Calculated properties

According to hybrid DFT (HSE06), CsK₂InF₄ (Cm, no. 8) has a ΔH_mix relative to Cs₃InF₄ (R3m) and K₃InF₄ (R3m) of 26.27 meV/atom.